Simulation summary

compound  space group  case  theory  work function [eV]
BaCaSb  #129  (100)-oriented surface, 12.3 Å film  LDA  2.79